First-principles data

Si4CGe3 (P-4m2), point defect Sn_Ge (site 1 of 2), site fraction 1/12 by GGA-PBEsol → density of states within about 0.4 eV of the Fermi level 0.145 states/eV per atom
PtPS (P2_13), point defect Br_S, site fraction 1/16 by r²SCAN → density of states within about 0.4 eV of the Fermi level 0.425 states/eV per atom
Ca3Ni2Ga3 (P21/m), Hf substituting for Ca (9-fold site), 1 in 12 by r2SCAN+SOC → density of states within about 0.4 eV of the Fermi level 0.607 states/eV per atom
ordered HfTa0.5Nb0.5N (P4mm) by GGA-PBEsol → density of states within about 0.4 eV of the Fermi level 0.461 states/eV per atom, energy of mixing from HfNbN and HfTaN in the P4/nmm structure -0.935 meV/atom
Pd3Cu7 (P-1), point defect Ni_Pd (next to 12 Cu), site fraction 1/9 by r²SCAN → density of states within about 0.4 eV of the Fermi level 0.387 states/eV per atom
ordered InTe0.5Se0.5 (R-3m), neutral point defect V_Te, 28-site supercell by HSE → density of states within about 0.4 eV of the Fermi level 0.266 states/eV per atom
FeCo6Ge (P-6m2) by GGA-PBEsol → density of states within about 0.4 eV of the Fermi level 1.263 states/eV per atom, spin polarisation near the Fermi level -37.13 %, largest spin moment on one atom 2.412 μB
InAu2Sb (Pm), neutral Sb vacancy, 32-atom cell by HSE → density of states within about 0.4 eV of the Fermi level 0.345 states/eV per atom
Rh2Pt7 (P-31m), neutral point defect V_Rh, 27-site supercell by GGA-PBEsol → density of states within about 0.4 eV of the Fermi level 1.507 states/eV per atom
Si6GeSn5 (Cm), neutral Ge-on-Si antisite (site 3 of 6), 36-atom cell by r²SCAN → density of states within about 0.4 eV of the Fermi level 0.093 states/eV per atom
Pd2NiAu (P4/mmm), point defect Ag_Au, with 25% silver by r²SCAN → density of states within about 0.4 eV of the Fermi level 0.756 states/eV per atom, spin polarisation near the Fermi level -64.58 %, net spin moment of the cell 6.264 μB, largest spin moment on one atom 1.119 μB
Ru2CoNi3Al6 (P3m1), neutral point defect V_Co, 48-site supercell by r²SCAN → density of states within about 0.4 eV of the Fermi level 0.450 states/eV per atom
Mn4Fe2PbSi (P-4m2) by GGA-PBEsol (remark: doubtful) → density of states within about 0.4 eV of the Fermi level 0.863 states/eV per atom, spin polarisation near the Fermi level 47.41 %, largest spin moment on one atom 2.851 μB
W5GeSi9 (I4mm), Ti substituting for W (site 3 of 5), 20% Ti by optB88-vdW → density of states within about 0.4 eV of the Fermi level 0.220 states/eV per atom
In5GaTe4Se2 (P3m1) by HSE → density of states within about 0.4 eV of the Fermi level 0.374 states/eV per atom
YCoGe (P4/nmm), Zr substituting for Y, 1 in 8 by r²SCAN → density of states within about 0.4 eV of the Fermi level 0.778 states/eV per atom